Calculations on Sr3CrTa2O9 (P-3m1) with r²SCAN+U yield a mean Bader effective charge QB of Sr of 1.63 e, a mean Bader effective charge QB of Cr of 1.85 e, a mean Bader effective charge QB of Ta of 2.81 e and a mean Bader effective charge QB of O of -1.37 e.

Calculations on CuNb2O6 (C2/m) with r²SCAN+U yield a mean Bader effective charge QB of Cu of 1.33 e, a mean Bader effective charge QB of Nb of 2.82 e and a mean Bader effective charge QB of O of -1.16 e.

Calculations on RbOsO4 (I41/a) with r2SCAN yield a mean Bader effective charge QB of Rb of 0.91 e, a mean Bader effective charge QB of Os of 2.61 e and a mean Bader effective charge QB of O of -0.88 e.

With r²SCAN+rVV10, we obtain for UHCl2 (P63/mmc, hexagonal) a mean Bader effective charge QB of U of 2.00 e, a mean Bader effective charge QB of H of -0.59 e and a mean Bader effective charge QB of Cl of -0.70 e.

Calculations on Ca2Pt5Si3 (Ibam, orthorhombic) with r2SCAN yield a mean Bader effective charge QB of Ca of 1.46 e, a mean Bader effective charge QB of Pt of -1.35 e and a mean Bader effective charge QB of Si of 1.28 e.

Calculations on spinel CuFeRh4S8 (F-43m, cubic) with r2SCAN yield a mean Bader effective charge QB of Cu of 0.58 e, a mean Bader effective charge QB of Fe of 1.15 e, a mean Bader effective charge QB of Rh of 0.63 e and a mean Bader effective charge QB of S of -0.53 e.

With r²SCAN+rVV10, we obtain for CuC3N3H4Cl (P-1, triclinic) a mean Bader effective charge QB of Cu of 0.71 e, a mean Bader effective charge QB of C of 0.82 e, a mean Bader effective charge QB of N of -1.00 e, a mean Bader effective charge QB of H of 0.14 e and a mean Bader effective charge QB of Cl of -0.72 e.

Calculations on Y2Ni9Al (Cmmm, orthorhombic) with r2SCAN yield a mean Bader effective charge QB of Y of 1.72 e, a mean Bader effective charge QB of Ni of -0.58 e and a mean Bader effective charge QB of Al of 1.77 e.

With r²SCAN+rVV10, we obtain for C16H20MnN6O8 (P-1, triclinic) a mean Bader effective charge QB of Mn of 1.55 e, a mean Bader effective charge QB of C of 0.48 e, a mean Bader effective charge QB of O of -1.27 e, a mean Bader effective charge QB of N of -1.01 e and a mean Bader effective charge QB of H of 0.35 e.

With r²SCAN+rVV10, we obtain for RbAmPo2 (R-3m, rhombohedral) a mean Bader effective charge QB of Rb of 0.76 e, a mean Bader effective charge QB of Am of 1.41 e and a mean Bader effective charge QB of Po of -1.09 e.

Calculations on Tb11Ni4In9 (Cmmm, orthorhombic) with r2SCAN yield a mean Bader effective charge QB of Tb of 1.32 e, a mean Bader effective charge QB of Ni of -1.28 e and a mean Bader effective charge QB of In of -1.05 e.

With r²SCAN+rVV10, we obtain for Tl4Au6S5 (P31m, trigonal) a mean Bader effective charge QB of Tl of 0.62 e, a mean Bader effective charge QB of Au of 0.03 e and a mean Bader effective charge QB of S of -0.53 e.

With r²SCAN+rVV10, we obtain for HgInAlTe2Se2 (P1, triclinic) a mean Bader effective charge QB of Hg of 0.28 e, a mean Bader effective charge QB of In of 0.97 e, a mean Bader effective charge QB of Al of 2.10 e, a mean Bader effective charge QB of Te of -0.70 e and a mean Bader effective charge QB of Se of -0.97 e.

With r2SCAN, we obtain for SrLaAuZn (F-43m, cubic) a mean Bader effective charge QB of Sr of 1.30 e, a mean Bader effective charge QB of La of 1.35 e, a mean Bader effective charge QB of Au of -1.66 e and a mean Bader effective charge QB of Zn of -0.98 e.

With r2SCAN, we obtain for Pd7SnSb2Te2 (I4/mmm, tetragonal) a mean Bader effective charge QB of Pd of -0.28 e, a mean Bader effective charge QB of Sn of 0.83 e, a mean Bader effective charge QB of Sb of 0.51 e and a mean Bader effective charge QB of Te of 0.07 e.

Calculations on CaMnCoP2 (I-4m2) with r2SCAN yield a mean Bader effective charge QB of Ca of 1.45 e, a mean Bader effective charge QB of Mn of 0.71 e, a mean Bader effective charge QB of Co of 0.12 e and a mean Bader effective charge QB of P of -1.14 e.